First-principles data

InGaZnO₄ in the amorphous phase, O atom (bonded to 1 Ga and 2 Zn; 2.86 Å from the defect) at an O vacancy holding two H (charge +2; as one H on metal and a hydroxyl; the missing O was bonded to 3 In and 1 Zn; nearest metals Zn at 1.7 Å, In at 2.2 Å, In at 2.3 Å, In at 2.5 Å and Zn at 3.0 Å); r²SCAN (remark: such values missed their lab check; a learned potential made the glass); C_Q(¹⁷O) 3.44 MHz; electric field gradient asymmetry parameter 0.18
non-crystalline In–Ga–Zn oxide with [In]:[Ga]:[Zn] = 10:1:1, O atom (bonded to 2 In and 1 Ga; 2.81 Å from the defect) at an O vacancy holding two H (charge +2; as one H on metal and a hydroxyl; the missing O was bonded to 2 In, 1 Ga and 1 Zn; nearest metals In at 2.1 Å, Zn at 2.2 Å, In at 2.2 Å, Ga at 2.4 Å and Ga at 3.7 Å); r²SCAN (remark: such values missed their lab check; a learned potential made the glass); C_Q(¹⁷O) 5.84 MHz; electric field gradient asymmetry parameter 0.09
non-crystalline In–Ga–Zn oxide with [In]:[Ga]:[Zn] = 1:1:2, O atom (bonded to 2 In, 1 Ga and 1 Zn at 1.92 to 2.38 Å), defect-free, melt-quenched sample 3; HSE06 on r2SCAN geometries (remark: such values missed their lab check; a learned potential made the glass); C_Q(¹⁷O) 2.18 MHz
Ga₂O₃ in the amorphous phase, O atom (bonded to 3 Ga; 2.55 Å from the defect) at interstitial H (charge -1; as H on metal; nearest metals Ga at 1.5 Å, Ga at 2.9 Å, Ga at 2.9 Å, Ga at 3.0 Å and Ga at 3.3 Å); r²SCAN (remark: such values missed their lab check; a learned potential made the glass; usually not the lowest form at this charge); C_Q(¹⁷O) 5.62 MHz; electric field gradient asymmetry parameter 0.42
amorphous indium-zinc oxide (1:1 In:Zn), O atom (bonded to 2 In and 2 Zn at 1.89 to 2.21 Å), defect-free, melt-quenched sample 2; LAK on r2SCAN geometries (remark: such values missed their lab check; a learned potential made the glass); C_Q(¹⁷O) -2.03 MHz
amorphous indium-gallium oxide (1:1 In:Ga), O atom (bonded to 3 Ga at 1.84 to 2.07 Å), defect-free, melt-quenched sample 1; r²SCAN (remark: such values missed their lab check; a learned potential made the glass); C_Q(¹⁷O) 4.65 MHz; electric field gradient asymmetry parameter 0.18
non-crystalline In–Ga–Zn oxide with [In]:[Ga]:[Zn] = 1:2:1, O atom (bonded to 2 In and 1 Ga; 3.82 Å from the defect) at an O vacancy holding one H (charge -1; as H on metal; the missing O was bonded to 1 In and 2 Ga; nearest metals Ga at 1.9 Å, In at 2.5 Å, Ga at 2.7 Å, In at 3.0 Å and In at 3.6 Å); HSE06 on r2SCAN geometries (remark: such values missed their lab check; a learned potential made the glass; metals trap two of the electrons, and in HSE06 such forms are almost never as stable as charge +1; includes a lasting rearrangement of the glass); C_Q(¹⁷O) 5.62 MHz
non-crystalline In–Ga–Zn oxide with [In]:[Ga]:[Zn] = 1:3:2, O atom (bonded to 2 Ga and 1 Zn; 3.71 Å from the defect) at interstitial H (charge -1; as H on metal; nearest metals Zn at 1.6 Å, Ga at 1.8 Å, Zn at 2.8 Å, Zn at 2.9 Å and Ga at 2.9 Å); r²SCAN (remark: such values missed their lab check; a learned potential made the glass; usually not the lowest form at this charge); C_Q(¹⁷O) 5.88 MHz; electric field gradient asymmetry parameter 0.77
non-crystalline In–Ga–Zn oxide with [In]:[Ga]:[Zn] = 4:1:1, O atom (bonded to 4 In; 3.47 Å from the defect) at interstitial H (charge +1; as a hydroxyl; nearest metals In at 2.6 Å, In at 2.6 Å, In at 2.7 Å, In at 3.2 Å and In at 3.5 Å); r²SCAN (remark: such values missed their lab check; a learned potential made the glass; the structure isn't a minimum in HSE06); C_Q(¹⁷O) 2.81 MHz; electric field gradient asymmetry parameter 0.38
amorphous indium-gallium oxide (1:2 In:Ga), O atom (bonded to 1 In and 2 Ga; 2.93 Å from the defect) at interstitial H (charge -1; as H on metal; nearest metals In at 1.8 Å, Ga at 1.9 Å, Ga at 3.2 Å, In at 3.3 Å and Ga at 3.7 Å); LAK on r2SCAN geometries (remark: such values missed their lab check; a learned potential made the glass; usually not the lowest form at this charge); C_Q(¹⁷O) 4.24 MHz
amorphous gallium-zinc oxide (1:1 Ga:Zn), O atom (bonded to 2 Ga and 1 Zn; 2.74 Å from the defect) at an O vacancy holding two H (charge +2; as one H on metal and a hydroxyl; the missing O was bonded to 2 Ga and 2 Zn; nearest metals Ga at 1.8 Å, Zn at 2.6 Å, Zn at 2.9 Å, Ga at 3.0 Å and Zn at 3.1 Å); HSE06 on r2SCAN geometries (remark: such values missed their lab check; a learned potential made the glass); C_Q(¹⁷O) 6.02 MHz
amorphous indium-zinc oxide (2:1 In:Zn), O atom (bonded to 2 In and 2 Zn at 2.05 to 2.26 Å), defect-free, melt-quenched sample 2; r²SCAN (remark: such values missed their lab check; a learned potential made the glass); C_Q(¹⁷O) -2.84 MHz; electric field gradient asymmetry parameter 0.89
amorphous indium-gallium oxide (3:1 In:Ga), O atom (bonded to 2 In and 1 Ga at 1.83 to 2.31 Å), defect-free, melt-quenched sample 1; HSE06 on r2SCAN geometries (remark: such values missed their lab check; a learned potential made the glass); C_Q(¹⁷O) 4.95 MHz
non-crystalline In–Ga–Zn oxide with [In]:[Ga]:[Zn] = 3:1:2, O atom (bonded to 3 In and 1 Zn; 3.76 Å from the defect) at an O vacancy holding two H (charge +2; as one H on metal and a hydroxyl; the missing O was bonded to 2 In and 1 Ga; nearest metals In at 2.1 Å, In at 2.4 Å, Ga at 2.4 Å, Ga at 3.2 Å and Zn at 3.5 Å); r²SCAN (remark: such values missed their lab check; a learned potential made the glass); C_Q(¹⁷O) -1.43 MHz; electric field gradient asymmetry parameter 0.62
amorphous gallium-zinc oxide (2:1 Ga:Zn), O atom (bonded to 3 Ga; 3.64 Å from the defect) at interstitial H (charge -1; as a hydroxyl; nearest metals Ga at 2.4 Å, Ga at 2.4 Å, Ga at 2.5 Å, Ga at 2.5 Å and Ga at 2.6 Å); HSE06 on r2SCAN geometries (remark: such values missed their lab check; a learned potential made the glass; metals trap two of the electrons, and in HSE06 such forms are almost never as stable as charge +1; the sign means little, as η is near 1); C_Q(¹⁷O) -5.00 MHz
non-crystalline In–Ga–Zn oxide with [In]:[Ga]:[Zn] = 2:1:1, O atom (bonded to 2 In and 1 Zn; to 3 In and 1 Zn without the defect; 3.43 Å from the defect) at interstitial H (charge -1; as a hydroxyl; nearest metals Ga at 2.4 Å, In at 2.5 Å, In at 2.6 Å, Zn at 2.7 Å and In at 3.0 Å); r²SCAN (remark: such values missed their lab check; a learned potential made the glass; it may ionize in a larger cell; metals trap two of the electrons, and in HSE06 such forms are almost never as stable as charge +1); C_Q(¹⁷O) -3.18 MHz; electric field gradient asymmetry parameter 0.66